Calculated properties

According to r2SCAN+rVV10//rev-vdW-DF2, AlH3(N(CH3)3) adsorbate on Mo(110) predosed with 5.3 I per square nanometre (1.12 nm² cell) (remark: the same calculation in rev-vdW-DF2 missed its lab check on clean surfaces; it may split as it lands; an adsorbed state may be short-lived) has a ΔE_ads relative to the clean surface (positive = weaker adsorption) of 1.20 eV.
At the RPBE//rev-vdW-DF2 level, chd adsorbed on Ru(0001) precovered with 1.3 dmpd per nm² (1.59 nm² cell, chd: 1,3-cyclohexadiene, dmpd: 2,4-dimethylpentadienyl) (remark: the same calculation in rev-vdW-DF2 missed its lab check on clean surfaces; the clean surface's cell may differ in width) shows a ΔE_ads relative to the clean surface (positive = weaker adsorption) of 0.44 eV.
According to rev-vdW-DF2, COOH adsorbed on Rh(211) precovered with 1.7 hfac per nm² (1.78 nm² cell, hfac: hexafluoroacetylacetonate) (remark: this method missed its lab check on clean surfaces; the layer has a lower arrangement that the search missed; the search may have missed a lower arrangement of the layer; the clean surface's cell may differ in width) has a ΔE_ads relative to the clean surface (positive = weaker adsorption) of -0.24 eV.
At the optB88-vdW//rev-vdW-DF2 level, HCOOH adsorbed on the Ir(211) surface with 1.6 preadsorbed Cp ligands per nm² (1.82 nm² cell) (remark: the same calculation in rev-vdW-DF2 missed its lab check on clean surfaces; the clean surface's cell may differ in width) shows a ΔE_ads relative to the clean surface (positive = weaker adsorption) of 0.04 eV.